First-principles data

Within DD-PBE0 on HSE06 geometries, the N$_\text{O}$-Si$_\text{La}$ associate in A-lanthana (charge -1, spin 1/2, on the O site with 4 La at a mean 2.39 Å, about C1 symmetry, nucleus: La with 7 O at 2.33 to 2.85 Å, 3.76 Å from the atom with the most spin) (remark: this charge is never the stable one; the cell is far too small for this state; the isotropic part lacks core polarization) is found to have an isotropic ¹³⁹La hyperfine coupling a of 57.7 MHz and an axial ¹³⁹La hyperfine coupling b (A∥ = a + 2b) of 5.75 MHz.